When Cs2TeSeS in Cc, monoclinic is calculated with r²SCAN+rVV10, the total magnetic moment per atom is 0.0 μB/atom. We ran r²SCAN+rVV10 on Sn3TeSe2 in P3m1, trigonal and found that its total magnetic moment per atom is 0.0 μB/atom. When K7Pd6Se12I in R3m is calculated with HSE06, the total magnetic moment per atom is 0.0 μB/atom. When indium tellurate (In2TeO6) in P4_2/mnm, tetragonal is calculated with HSE06, the total magnetic moment per atom is 0.0 μB/atom. We ran r2SCAN on orthorhombic calcium titanate in Pnma, orthorhombic and found that its total magnetic moment per atom is 0.0 μB/atom. We ran r2SCAN on Lu7ThV5Re2OsB32 in Pm, monoclinic and found that its total magnetic moment per atom is 0.0 μB/atom. When SrIn2AsP in P2_1/m, monoclinic is calculated with r²SCAN+rVV10, the total magnetic moment per atom is 0.0 μB/atom. When RhIr3Sb4Se4 in R3, rhombohedral is calculated with r2SCAN, the total magnetic moment per atom is 0.0 μB/atom. We ran HSE06 on Ag2AuIrS4 in Pbam, orthorhombic and found that its total magnetic moment per atom is 0.0 μB/atom. When SrCaMg4BiSb3 in P2_1/m, monoclinic is calculated with r2SCAN, the total magnetic moment per atom is 0.0 μB/atom. We ran r²SCAN+U on LiCo4FeO8 in F-43m, cubic and found that its total magnetic moment per atom is 0.0 μB/atom. We ran r2SCAN on LaZrN2 in Fd-3m and found that its total magnetic moment per atom is 0.0 μB/atom. When CdGa2SnAs4 in I-42m, tetragonal is calculated with r²SCAN+rVV10, the total magnetic moment per atom is 0.0 μB/atom. We ran r²SCAN+rVV10 on TeS2 in R-3m and found that its total magnetic moment per atom is 0.0 μB/atom. When ScMgTiB6 in P6/mmm, hexagonal is calculated with r2SCAN, the total magnetic moment per atom is 0.0 μB/atom. When Zn3FeB6O13 in Cm, monoclinic is calculated with r²SCAN+U (remark: the magnetic order is undecided), the total magnetic moment per atom is 0.2 μB/atom. When CuSbSe in Pbcn, orthorhombic is calculated with r²SCAN+rVV10, the total magnetic moment per atom is 0.0 μB/atom. We ran r²SCAN+rVV10 on Hg3CdS4 in I-42m, tetragonal and found that its total magnetic moment per atom is 0.0 μB/atom. When Hf3InC in Pm-3m, cubic is calculated with r²SCAN+rVV10, the total magnetic moment per atom is 0.0 μB/atom. When Fe2Co7Al2B8 in Imm2 is calculated with r2SCAN (remark: the magnetic order is undecided), the total magnetic moment per atom is 0.0 μB/atom. When rubidium lead fluoride (RbPbF3) in R3c, rhombohedral is calculated with r²SCAN+rVV10, the total magnetic moment per atom is 0.0 μB/atom. We ran HSE06 on LaBiO4 in Cmc2_1, orthorhombic and found that its total magnetic moment per atom is 0.0 μB/atom. We ran r2SCAN on Na6MgBr8 in Fm-3m and found that its total magnetic moment per atom is 0.0 μB/atom. When NiCo2Te4 in C2/m, monoclinic is calculated with r2SCAN, the total magnetic moment per atom is 0.0 μB/atom.